Simulation summary

B_i point defect near the SiO2-on-Si3N4 interface, 1.1 Å into the amorphous Si3N4 from interface 2, bonded to 1 N + 2 O at charge +3, bonded to 1 N + 1 O + 1 Si at charge -1 by HISS (remark: one site in one model; shallow levels aren't counted; includes a wider rearrangement of the stack; its rebonding leaves an atom further out short of a bond) → stable charge state q at EF = EV (amorphous Si3N4) 3 e, equilibrium defect charge in the n-type limit, EF = EC of amorphous Si3N4 -1 e
V_N near the a-Al2O3/a-Si3N4 interface, distance to interface 2 = 3.1 Å, in a-Si3N4, Si coordination number 3 by HSE06 (remark: one site in one model; shallow levels aren't counted) → stable charge state q at EF = EV (amorphous Si3N4) 3 e, equilibrium defect charge in the n-type limit, EF = EC of amorphous Si3N4 -1 e